r2SCAN meta-GGA gives the (001) surface of Ru8Al3Ge4Si3 (P4mm) a surface formation energy of 1.39 J m⁻².
r2SCAN meta-GGA gives rhombohedral Hf$_2$GaC (R-3m) a theoretical density of 11.30 g/cm^3, a decomposition energy (negative if stable) of 43 meV/atom, a cohesive energy (E$_{coh}$) of 6.62 eV/atom and a DOS at the Fermi level of 0.25 per eV per atom.
r2SCAN meta-GGA predicts that MgRu8Ga23 (Cm) has a net magnetic moment μ of 0.00 Bohr magnetons per atom.
r2SCAN meta-GGA gives the (001) surface plane of tetragonal ScTi$_8$N$_9$ (I4/mmm) a work function Φ of 2.64 eV.
r2SCAN meta-GGA gives rhombohedral CaIrO$_3$ (R-3) a weighted surface energy γ̄ (Wulff shape) of 1.08 J m⁻², a proportion of the equilibrium particle surface occupied by the dominant facet type of 36 %, an elongation of the equilibrium crystal habit of 1 and a formation energy E$_f$ of 5 nm NPs of -1.676 eV/atom.
the study of doping limits (r²SCAN+rVV10, against HSE06's band edges) gives monoclinic ordered BSe$_{0.5}$S$_{0.5}$ (P2/m) an n-type doping limit below the conduction band minimum of 0.39 eV and a p-type Fermi-level pinning energy above the valence-band maximum of -0.94 eV.
RPA, on RPBE's structures predicts that the (11-20) surface plane of trigonal ScVTe$_2$ (P-3m1) (sites: 1) has a ΔE_H* (RPA) of -0.88 eV.
r2SCAN meta-GGA predicts that orthorhombic Cs$_3$KCo$_2$W$_2$N$_7$ (Cmcm) has a theoretical density of 5.52 g/cm^3, a cohesive energy (E$_{coh}$) of 4.51 eV/atom and a DOS at the Fermi level of 0.187 per eV per atom.
HSE06 hybrid DFT gives monoclinic CuMg$_2$AlTe$_4$ (Pc) a calculated smallest direct band-gap energy E$_g$,dir of 2.60 eV and a calculated energy gap including spin-orbit interaction of 2.38 eV.
the study of a defect (r²SCAN+rVV10, against HSE06's band edges) gives an interstitial H atom in orthorhombic InGa$_3$As$_3$P (Pmn2$_1$) a defect formation energy at mid-gap under the most favorable growth conditions of 2.04 eV.
r2SCAN meta-GGA predicts that the (110) surface plane of tetragonal Pd$_8$Ge (I4/mmm) has a surface formation energy of 1.50 J m⁻².
G₀W₀@r²SCAN gives monoclinic Mg$_3$HfBe$_2$B$_{26}$ (C2) a calculated E$_g$^QP (G₀W₀) of 1.45 eV.
HSE06 hybrid DFT gives orthorhombic ordered In$_{0.25}$Al$_{0.75}$As (Pmn2$_1$) a calculated band gap of 2.08 eV.
HSE06 hybrid DFT predicts that rhombohedral Rh$_3$InSnS$_2$ (R-3m) (without spin polarization) has a volume per atom of 17.6 Å³ per atom.
r2SCAN meta-GGA gives monoclinic BaIrO$_3$ (C2/c) a maximum magnetic moment on an individual atom of 0.64 μB, a μ_0M_s of 0.17 T, a magnitude of the spin polarisation P at the Fermi energy of 76 % and an energy of the lowest non-ferromagnetic order relative to the ferromagnetic state of 7 meV per magnetic atom. When BaIrO3 (9R, C2/m) is measured, the saturation moment per atom is 0.006 μB (single crystal, weak ferromagnetism, approximate, below Tc).
RPBE gives the (10-14) surface plane of rhombohedral ScWC$_2$ (R-3m) an E$_{ad}$ of H using RPBE of -0.39 eV.
HSE06 hybrid DFT gives orthorhombic Mg$_5$Zn$_2$AlSbTe$_7$ (Pmm2) a calculated band gap of 2.51 eV.
r2SCAN meta-GGA gives trigonal DyYF$_6$ (P321) a theoretical density of 6.65 g/cm^3 and a decomposition energy (negative if stable) of 27 meV/atom.
r²SCAN+rVV10 gives orthorhombic CsAsSeS$_5$ (Pmn2$_1$) a volume per atom of 29.2 Å³ per atom.
r2SCAN meta-GGA predicts that cubic FeNi$_6$Si (Fm-3m) has a B$_0$ of 223 GPa.
DFT (PBEsol) predicts that rhombohedral ordered Zr$_{0.5}$Ti$_{0.5}$N (R-3m) has a B$_0$ of 277 GPa.
r2SCAN meta-GGA gives monoclinic ordered Mn$_2$Ga$_{0.5}$Al$_{2.5}$ (C2/m) a formation enthalpy of -0.21 eV/atom.
HSE06 hybrid DFT predicts that orthorhombic Al$_4$CO$_4$ (Cmc2$_1$) has a calculated band gap of 4.73 eV.
HSE06 hybrid DFT predicts that orthorhombic CsThAgPo$_3$ (Cmcm) has a calculated smallest direct band-gap energy E$_g$,dir of 1.60 eV and a calculated energy gap including spin-orbit interaction of 0.90 eV.